DFT results

At the GGA-PBEsol level, silicon diffusion along the Σ=13 (510)[001] symmetric tilt boundary of body-centred cubic W (remark: the same calculation in r2SCAN missed its lab check) shows a segregation energy from its most stable site in bulk W (negative if bound) of -1.79 eV.